Calculated properties

* YC3N5 (space group Pbca): r2SCAN+rVV10 volume per atom 9.8 Å^3/atom
* Cu2RhO2F (space group P21/m): r2SCAN+U E_f -1.01 eV atom⁻¹
* Na4ZnNiO3 (space group P4/mmm): r²SCAN (remark: the magnetic order is undecided) net spin moment 0.00 Bohr magnetons per atom
* NbAl2C3 (space group R-3m, rhombohedral): r2SCAN+rVV10 E_f -0.11 eV atom⁻¹
* Ti3SiO6 (space group Pbcm, orthorhombic): r2SCAN+U E_f -3.03 eV atom⁻¹
* Li2BaGe (space group Pmmn, orthorhombic): r²SCAN density ρ 3.70 g cm⁻³, energy above the convex hull of competing phases -22 meV per atom, crystal binding energy relative to isolated atoms 2.74 eV atom⁻¹, electronic DOS g(E_F) 0.08 per eV per atom
* Sr3Nb2CS4 (space group P63/mmc): r²SCAN density ρ 4.75 g cm⁻³, energy above the convex hull of competing phases 324 meV per atom, crystal binding energy relative to isolated atoms 5.31 eV atom⁻¹, electronic DOS g(E_F) 0.02 per eV per atom
* V7CrGa4N4 (space group C2/m, monoclinic): r²SCAN volume per atom 11.7 Å^3/atom
* Ti2WO6 (space group P-1, triclinic): r2SCAN+U calculated minimum vertical gap between the valence and conduction bands 1.02 eV
* GaAlGeO5 (space group P-1, triclinic), no spin: r2SCAN+U E_f -2.43 eV atom⁻¹
* Li2CoSn5 (space group I-42d, tetragonal): r²SCAN E_f 0.01 eV atom⁻¹
* YHfGe2N5 (space group P-42m, tetragonal): r²SCAN volume per atom 12.7 Å^3/atom